According to HISS, a substitutional Zn impurity at the La site in hexagonal lanthanum(III) oxide (spin magnetic moments of 2 and 1 μB in charge states +1 and 0, respectively) (remark: the same atoms are lower as another defect; the host also self-traps holes; such values missed their lab check) has a classical (Franck-Condon) emission energy for radiative hole capture at charge 0 of 0.08 eV and a vertical optical transition energy for hole ionization at q = +1 of 2.43 eV.
According to HISS, a substitutional Pt impurity at the Ga site in cubic gallium(III) arsenide (spin magnetic moments of 1 and 0 μB in charge states 0 and -1, respectively) (remark: the spin is unsure; a lower electronic state was found; such values missed their lab check) has a vertical photoluminescence energy for electron capture at charge 0 of 0.74 eV, an E<sub>abs</sub> for electron photoemission to the conduction band from q = -1 (vertical) of 1.12 eV, a classical (Franck-Condon) emission energy for radiative hole capture at charge -1 of 0.60 eV and a vertical optical transition energy for hole ionization at q = 0 of 0.98 eV.
At the HSE06 level, Si on Hf's site in monoclinic HfO2 (P21/c) (net spin 1 μB at charge -1 and 0 μB at charge -2) (remark: the host also self-traps holes; such energies were too low in their lab check) shows a classical (Franck-Condon) emission energy for radiative hole capture at charge -2 of 3.75 eV.
According to HISS, S on O's site in monoclinic ZrO2 (P21/c) (on the O site with 3 Zr neighbours at a mean 2.09 Å, net spin 1 μB at charge +5 and 0 μB at charge +4, in a metastable form at charge +4) (remark: it has rearranged away from the named sites; one charge is never the lowest (negative U); an unsure charge correction; such values missed their lab check) has a vertical photoluminescence energy for electron capture at charge +5 of 3.83 eV.
At the HSE06 level, a substitutional Be impurity at the Si site in quartz (silicon dioxide) (P3<sub>2</sub>21) (spin magnetic moments of 1 and 0 μB in charge states -1 and -2, respectively) (remark: such energies were too low in their lab check) shows a vertical photoluminescence energy for electron capture at charge -1 of 2.76 eV, an E<sub>abs</sub> for electron photoemission to the conduction band from q = -2 (vertical) of 5.32 eV, a classical (Franck-Condon) emission energy for radiative hole capture at charge -2 of 2.50 eV and a vertical optical transition energy for hole ionization at q = -1 of 5.06 eV.
According to HISS, Ag at a substitutional site complexed with interstitial H in diamond cubic silicon (Fd-3m) (spin magnetic moments of 2 and 1 μB in charge states 0 and -1, respectively) (remark: the spin is unsure; such values missed their lab check) has a vertical photoluminescence energy for electron capture at charge 0 of 0.32 eV, an E<sub>abs</sub> for electron photoemission to the conduction band from q = -1 (vertical) of 0.63 eV, a classical (Franck-Condon) emission energy for radiative hole capture at charge -1 of 0.79 eV and a vertical optical transition energy for hole ionization at q = 0 of 1.10 eV.
At the HISS level, N on the Al site in 2H-aluminum nitride (spin magnetic moments of 1 and 0 μB in charge states +3 and +2, respectively, metastable in charge state +2) (remark: such values missed their lab check) shows a vertical photoluminescence energy for electron capture at charge +3 of 4.59 eV, an E<sub>abs</sub> for electron photoemission to the conduction band from q = +2 (vertical) of 6.49 eV, a classical (Franck-Condon) emission energy for radiative hole capture at charge +2 of 0.13 eV and a vertical optical transition energy for hole ionization at q = +3 of 2.03 eV.
At the HISS level, Hg at a substitutional site in carbon (Fd-3m) (spin magnetic moments of 1 and 0 μB in charge states -1 and -2, respectively) (remark: such values missed their lab check) shows a vertical photoluminescence energy for electron capture at charge -1 of 1.75 eV, an E<sub>abs</sub> for electron photoemission to the conduction band from q = -2 (vertical) of 2.00 eV, a classical (Franck-Condon) emission energy for radiative hole capture at charge -2 of 4.02 eV and a vertical optical transition energy for hole ionization at q = -1 of 4.27 eV.
According to HISS, a substitutional Ir impurity at the In site in cubic indium(III) phosphide (F-43m) (spin magnetic moments of 1 and 2 μB in charge states +1 and 0, respectively) (remark: the spin is unsure; such values missed their lab check) has a vertical photoluminescence energy for electron capture at charge +1 of 0.77 eV, an E<sub>abs</sub> for electron photoemission to the conduction band from q = 0 (vertical) of 1.19 eV, a classical (Franck-Condon) emission energy for radiative hole capture at charge 0 of 0.54 eV and a vertical optical transition energy for hole ionization at q = +1 of 0.96 eV.
According to HSE06, Mg on Si's site next to a vacancy of N in β-Si3N4 (P63/m) (on the N site with 3 Si neighbours at a mean 1.73 Å, net spin 1 μB at charge 0 and 0 μB at charge -1) (remark: one charge is never the lowest (negative U); such energies were too low in their lab check) has a vertical photoluminescence energy for electron capture at charge 0 of 3.21 eV and a vertical optical transition energy for hole ionization at q = 0 of 2.55 eV.
At the DD-r²SCAN level, Ag on Ti's site in rutile TiO2 (P42/mnm) (net spin 0 μB at charge -1 and 1 μB at charge -2, in a metastable form at charge -2) (remark: the spin is unsure; a lower electronic state was found; depends on the cell's size; the host also self-traps holes; such values missed their lab check) shows a classical (Franck-Condon) emission energy for radiative hole capture at charge -2 of 0.24 eV and a vertical optical transition energy for hole ionization at q = -1 of 2.26 eV.
According to DD-r²SCAN, a substitutional P impurity at the O site in alpha-aluminium oxide (spin magnetic moments of 1 and 0 μB in charge states +4 and +3, respectively) (remark: it has rearranged away from the named sites; an unsure charge correction; such values missed their lab check) has a vertical photoluminescence energy for electron capture at charge +4 of 4.14 eV, an E<sub>abs</sub> for electron photoemission to the conduction band from q = +3 (vertical) of 7.81 eV, a classical (Franck-Condon) emission energy for radiative hole capture at charge +3 of 2.34 eV and a vertical optical transition energy for hole ionization at q = +4 of 6.01 eV.